Relaxed structures from a DFT study of Ru(dmpd)2 adsorbed on Ru(0001) precovered with 3.8 NH per nm²

They can include metastable forms and reference structures, such as a clean host or a free molecule. Learned potentials proposed many of the starting structures, and made any amorphous part.

A slab (C14H28N6Ru101), relaxed in rev-vdW-DF2 with the first 50 atoms held:
149
Lattice="13.5531 0 0 -6.7765 11.7373 0 0 0 27.5" pbc="T T F"
Ru 0 1.565 6
Ru 2.711 1.565 6
Ru 5.421 1.565 6
Ru 8.132 1.565 6
Ru 10.842 1.565 6
Ru -1.355 3.912 6
Ru 1.355 3.912 6
Ru 4.066 3.912 6
Ru 6.777 3.912 6
Ru 9.487 3.912 6
Ru -2.711 6.26 6
Ru 0 6.26 6
Ru 2.711 6.26 6
Ru 5.421 6.26 6
Ru 8.132 6.26 6
Ru -4.066 8.607 6
Ru -1.355 8.607 6
Ru 1.355 8.607 6
Ru 4.066 8.607 6
Ru 6.776 8.607 6
Ru -5.421 10.955 6
Ru -2.711 10.955 6
Ru 0 10.955 6
Ru 2.711 10.955 6
Ru 5.421 10.955 6
Ru 1.355 0.782 8.138
Ru 4.066 0.782 8.138
Ru 6.777 0.782 8.138
Ru 9.487 0.782 8.138
Ru 12.198 0.782 8.138
Ru 0 3.13 8.138
Ru 2.711 3.13 8.138
Ru 5.421 3.13 8.138
Ru 8.132 3.13 8.138
Ru 10.843 3.13 8.138
Ru -1.355 5.477 8.138
Ru 1.355 5.477 8.138
Ru 4.066 5.477 8.138
Ru 6.777 5.477 8.138
Ru 9.487 5.477 8.138
Ru -2.711 7.825 8.138
Ru 0 7.825 8.138
Ru 2.711 7.825 8.138
Ru 5.421 7.825 8.138
Ru 8.132 7.825 8.138
Ru -4.066 10.172 8.138
Ru -1.355 10.172 8.138
Ru 1.355 10.172 8.138
Ru 4.066 10.172 8.138
Ru 6.777 10.172 8.138
Ru -0.007 1.566 10.249
Ru 8.126 1.566 10.227
Ru 1.367 8.614 10.25
Ru 5.42 10.966 10.248
Ru 2.711 1.559 10.262
Ru 5.432 1.56 10.28
Ru 10.86 1.559 10.3
Ru -1.35 3.908 10.278
Ru 1.35 3.906 10.297
Ru 4.073 3.932 10.279
Ru 6.79 3.913 10.294
Ru 9.472 3.917 10.283
Ru 5.426 6.24 10.276
Ru -2.723 6.269 10.291
Ru 0.012 6.266 10.284
Ru 2.716 6.263 10.259
Ru 8.135 6.259 10.256
Ru -4.074 8.605 10.251
Ru -1.357 8.607 10.287
Ru 4.043 8.603 10.294
Ru 6.799 8.601 10.288
Ru 2.712 10.949 10.257
Ru -5.418 10.956 10.287
Ru -2.725 10.957 10.27
Ru 0.01 10.952 10.273
Ru 4.042 0.753 12.325
Ru 6.79 0.753 12.339
Ru 9.469 0.769 12.329
Ru 2.745 3.105 12.318
Ru 10.843 3.17 12.328
Ru -1.349 5.484 12.341
Ru 5.416 7.822 12.313
Ru -1.353 10.229 12.32
Ru 1.453 0.767 12.409
Ru 5.396 3.15 12.36
Ru 0 3.219 12.417
Ru 1.299 5.407 12.415
Ru 4.135 5.444 12.408
Ru 9.534 5.433 12.402
Ru 6.72 5.452 12.405
Ru -2.609 7.808 12.422
Ru -0.091 7.81 12.419
Ru 6.768 10.133 12.382
Ru 1.363 10.175 12.382
Ru 4.074 10.17 12.372
Ru -4.059 10.253 12.409
Ru 12.184 0.764 12.472
Ru 8.16 3.1 12.463
Ru 2.726 7.845 12.485
Ru 8.116 7.871 12.479
N 0.076 1.626 13.608
N 2.729 6.162 13.623
N 8.117 6.208 13.614
N -3.972 8.679 13.627
N 1.268 8.644 13.653
N 5.407 10.862 13.684
C 8.119 1.635 14.074
H 5.626 2.15 14.136
H 8.99 0.919 14.271
H 7.166 1.044 14.368
H 0.112 1.614 14.634
H 10.56 2.531 14.579
H 2.684 6.137 14.648
H 8.136 6.198 14.64
H 1.228 8.611 14.678
H -3.941 8.685 14.652
H 5.429 10.831 14.71
C 8.412 2.933 14.755
C 5.305 2.787 14.999
H 4.232 2.757 15.203
C 9.855 3.116 15.206
H 10.151 4.174 15.157
H -2.154 10.778 15.544
C 7.501 3.742 15.56
C 6.087 3.807 15.602
H 5.185 5.733 15.681
H 2.27 10.942 15.83
H 3.565 0.378 16.042
H 9.99 2.77 16.248
H 8.02 4.488 16.174
Ru 6.758 1.825 16.342
C 5.424 4.91 16.379
H 0.031 10.592 16.353
C -2.491 11.37 16.41
H 10.027 0.458 16.641
H 4.482 4.57 16.834
C 2.456 11.449 16.791
C -0.044 11.465 17.013
C 5.432 0.296 17.127
H -3.031 10.703 17.104
H 6.077 5.303 17.172
C 7.987 0.348 17.366
H 2.848 10.697 17.497
H 4.317 2.059 17.647
C 5.278 1.559 17.814
C 8.073 1.579 18.081
H 9.067 2.037 18.107
H 5.641 1.68 18.837
H 7.485 1.784 18.973
